Simulation summary

Q: What does LC-ωPBE-D3(BJ)/SMD//B3LYP-D4 give for the transformation of Si(NH₂)₂(NHSiH₃)₂ plus H₂O into NH₃ plus Si(OH)(NH₂)(NHSiH₃)₂ under aqueous conditions (pure water as a continuum only, non-dissociated solutes at 1 mol/L) (remark: checked against only a few measurements)?
A: The Gibbs energy of reaction at 25 °C is -47.0 kJ/mol.

Task: estimate the PBE0-D3(BJ)/SMD//B3LYP-D4 result for the transformation of SiH₂F(SiH₃) plus H₂O into HF plus SiH₂(OH)(SiH₃) under aqueous conditions (pure water as a continuum only, non-dissociated solutes at 1 mol/L) (remark: checked against only a few measurements; the continuum hydrates HF too weakly).
Answer: Gibbs energy of reaction at 25 °C 30.2 kJ/mol

Q: What does LC-ωPBE-D3(BJ)/SMD//B3LYP-D4 give for the transformation of HF plus SiF(OH)₂(SiH₃) into SiF₂(OH)₂ plus SiH₄ under aqueous conditions (pure water as a continuum only, non-dissociated solutes at 1 mol/L) (remark: checked against only a few measurements; the continuum hydrates HF too weakly)?
A: The Gibbs energy of reaction at 25 °C is -141.6 kJ/mol.

Q: What does ωB97M-V/SMD//B3LYP-D4 give for the transformation of H₂O plus Si(OH)₃(SiH₂OH) into SiH₃(OH) plus Si(OH)₄ under aqueous conditions (pure water as a continuum only, non-dissociated solutes at 1 mol/L) (remark: checked against only a few measurements)?
A: The Gibbs energy of reaction at 25 °C is -138.9 kJ/mol and the electronic energy of reaction is -123.9 kJ/mol.

Q: What does DLPNO-CCSD(T)/CBS//B3LYP-D4 plus ωB97M-V/SMD solvation give for the aqueous reaction CH3COOH + In(OH)2(PH2)(H2O) → In(OH)2(OC(O)(CH3))(H2O) + PH3 (pure water as a continuum only, non-dissociated solutes at 1 mol/L) (remark: checked against only a few measurements)?
A: The Gibbs energy of reaction at 25 °C is 1.8 kJ/mol.

Task: estimate the DLPNO-CCSD(T)/CBS//B3LYP-D4 plus ωB97M-V/SMD solvation result for the transformation of H₂O plus In(OH)₂(SbH₂)(H₂O) into In(OH)₃(H₂O) plus SbH₃ under aqueous conditions (pure water as a continuum only, non-dissociated solutes at 1 mol/L) (remark: checked against only a few measurements).
Answer: Gibbs energy of reaction at 25 °C 53.3 kJ/mol

Q: What does LC-ωPBE-D3(BJ)/SMD//B3LYP-D4 give for the aqueous reaction SiCl4 + H2O → HCl + SiCl3(OH) (undissociated molecules at 1 mol/L in pure water, no explicit solvent) (remark: checked against only a few measurements)?
A: The Gibbs energy of reaction at 25 °C is -25.0 kJ/mol.

Task: estimate the DLPNO-CCSD(T)/CBS//B3LYP-D4 plus ωB97M-V/SMD solvation result for the transformation of HF plus Si(OH)(OSiH₃)(NHSiH₃)₂ into SiH₃(OH) plus SiF(OH)(NHSiH₃)₂ under aqueous conditions (pure water as a continuum only, non-dissociated solutes at 1 mol/L) (remark: checked against only a few measurements; the continuum hydrates HF too weakly).
Answer: Gibbs energy of reaction at 25 °C -28.8 kJ/mol

Q: What does ωB97M-V/SMD//B3LYP-D4 give for the transformation of H₂O plus GeH₃(GeH₃) into GeH₄ plus GeH₃(OH) under aqueous conditions (pure water as a continuum only, non-dissociated solutes at 1 mol/L) (remark: checked against only a few measurements)?
A: The Gibbs energy of reaction at 25 °C is 3.9 kJ/mol and the electronic energy of reaction is 20.7 kJ/mol.

Q: What does LC-ωPBE-D3(BJ)/SMD//B3LYP-D4 give for the transformation of SiH₃F plus H₂O₂ into H₂O plus SiH₂F(OH) under aqueous conditions (pure water as a continuum only, non-dissociated solutes at 1 mol/L) (remark: checked against only a few measurements)?
A: The Gibbs energy of reaction at 25 °C is -443.3 kJ/mol.

Q: What does r2SCAN-D4/SMD//B3LYP-D4 give for the transformation of CH₃C(O)OOH plus Si(OH)₃(CH₃) into CH₃COOH plus Si(OH)₃(OCH₃) under aqueous conditions (pure water as a continuum only, non-dissociated solutes at 1 mol/L) (remark: checked against only a few measurements)?
A: The Gibbs energy of reaction at 25 °C is -316.9 kJ/mol.

Task: estimate the DLPNO-CCSD(T)/CBS//B3LYP-D4 plus ωB97M-V/SMD solvation result for the aqueous reaction H3PO4 + [Si(O)(OH)2(OSiH3)]⁻ → [Si(O)(OH)2(OP(O)(OH)2)]⁻ + SiH3(OH) (undissociated molecules at 1 mol/L in pure water, no explicit solvent) (remark: checked against only a few measurements).
Answer: Gibbs energy of reaction at 25 °C -72.9 kJ/mol